{"formula": "Li₆Sr₂PbO₆", "sg": "R3̄", "xc": "r²SCAN", "magnetic moment [Bohr magnetons per atom]": 0.00}
{"formula": "Hf2GaN", "sg": "P63/mmc", "case": "(10-10) surface", "xc": "r²SCAN", "WF [eV]": 3.69}
{"formula": "SrCaTiGeO₆", "sg": "R3", "xc": "r²SCAN", "density [g/cm³]": 5.14, "energy relative to competing phases [meV atom⁻¹]": 33, "atomisation energy per atom [eV/atom]": 5.91}
{"formula": "Ge₂Nb₉S₆", "sg": "P6̄2m", "xc": "r²SCAN", "density [g/cm³]": 6.18, "atomisation energy per atom [eV/atom]": 5.83, "density of states at the Fermi level [per eV per atom]": 0.519}
{"formula": "gamma′-V₂O₅", "measured": "V2O5 (Pmmn): band gap 2.23 eV", "xc": "HSE", "calculated energy gap [eV]": 3.01}
{"formula": "Li3Ta8Ir8Al3Sn5", "sg": "Pmm2", "xc": "DD-RSH-CAM with spin-orbit coupling", "offset of the lowest direct gap above the band gap calculated with DD-RSH-CAM [eV]": 0.47}
{"formula": "HfRu8Si7", "sg": "P4/mmm", "xc": "r²SCAN", "E_f [eV/atom]": -0.69}
{"formula": "Bi₂TeS₂", "sg": "Pnma", "xc": "HSE", "calculated minimum direct band gap [eV]": 1.59}
{"formula": "Cs2RbYH6", "sg": "Fm-3m", "xc": "r²SCAN", "atomic volume [Å^3/atom]": 23.7}
{"formula": "Ba₃Fe₂O₈", "sg": "C2/m", "xc": "r2SCAN+U", "E_f [eV/atom]": -2.10}
{"formula": "V₂Mo₂O₁₁", "sg": "P2₁/m", "xc": "HSE", "calculated energy gap [eV]": 2.70}
{"formula": "α-PbO2-type GeO₂", "xc": "r2SCAN+rVV10", "splitting between the lowest and next conduction bands at the conduction band minimum [eV]": 3.91, "minimum splitting between the top two valence bands near the VBM [eV]": 0.03, "hole effective mass in the lightest direction [m_e]": 0.89, "mh* along the heaviest direction [m_e]": 13.03, "depth of the highest opposite-spin valence state below the valence band maximum [eV]": 0.00, "separation ΔE between the top valence band and the next lower band at the hole band edge [eV]": 0.15}
{"formula": "In13Ga14Sn2P27", "sg": "Pm", "xc": "r2SCANh", "calculated energy gap [eV]": 1.15}
{"formula": "Ti₆W₃Re₃C₁₂H", "sg": "P6̄2m", "case": "no spin", "xc": "r²SCAN", "E_f [eV/atom]": -0.37}
{"formula": "LaBiSe₄", "sg": "P4/nmm", "xc": "r2SCAN+D4", "atomic volume [Å^3/atom]": 25.1}
{"formula": "LiRh₅In₆(011)", "sg": "Pmmn", "xc": "r2SCAN+rVV10", "WF [eV]": 3.88}
{"formula": "ThNp₃O₈", "sg": "Pm3̄m", "xc": "r²SCAN", "density [g/cm³]": 10.84, "energy relative to competing phases [meV atom⁻¹]": 12, "atomisation energy per atom [eV/atom]": 7.28}
{"formula": "Fe₅Al₄O₂N₃", "sg": "P4̄m2", "case": "elements: metals", "xc": "r²SCAN", "minimum anti-site pair energy [eV]": 2.31}
{"formula": "Li₅AlF₈", "sg": "P6₃mc", "xc": "HSE", "calculated minimum direct band gap [eV]": 10.30}
{"formula": "Ni₅As₄S₂", "sg": "P3̄m1", "xc": "r²SCAN", "atomic volume [Å^3/atom]": 14.8}
{"formula": "Sr₂FeTiO₆", "sg": "P4/mmm", "case": "species: O2, start: crystal", "xc": "r2SCANh", "first-stage gravimetric O₂ release capacity [%]": 1.4}
{"formula": "Pb₃Sb₃O₁₁", "sg": "Pn3̄", "xc": "r²SCAN", "atomic volume [Å^3/atom]": 13.5}
{"formula": "HgZn₃Si₂₁P₃", "sg": "C2/m", "xc": "r2SCAN+rVV10", "atomic volume [Å^3/atom]": 21.1}
{"formula": "ordered Mg₀.₈Cd₀.₂Te", "sg": "I4̄", "case": "start: r²SCAN", "xc": "GW (G₀W₀@r2SCAN)", "calculated energy gap [eV]": 3.82}